DFT results

Formula	Space group	Case	Method	Curie temperature from linear response [K]
Ni₂InO₄	Fd3̄m, #227	transition: Curie	r2SCAN linear response, Monte Carlo	213
Ni8Cu	I4/mmm	transition: Curie	r2SCAN linear response, Monte Carlo	633
Mn₃FeNi₆	Cm, #8	transition: Curie	r2SCAN linear response, Monte Carlo	906